Simulation summary

Compound; Symmetry; System; Method; Remark; Result
rutile VO2; P42/mnm; neutral H interstitial, 24-atom cell; PBE; -; "electronic density of states near the Fermi level (within about 0.4 eV) 0.472 states/eV per atom; spin polarisation in the vicinity of the Fermi level 83.73 %; net magnetic moment of the simulation cell (spin only) 8.998 Bohr magnetons; largest local magnetic moment (spin contribution) 1.206 Bohr magnetons"
BaCr2As2; I4/mmm; (101) surface, 3.8 Å film; PBEsol; not the ground state; E_surf 1.11 J/m^2
BaZnOSe; Pm; -; PBE; -; average Zn nearest-neighbor distance 1.960 Å
CdHg3Se4; P-42m; neutral Cd vacancy, under -0.5% of biaxial strain in the (001) plane, 32-atom cell; PBEsol; -; "mean outward displacement of first-shell atoms from the defect site -0.273 Å; largest displacement of a host atom 0.273 Å"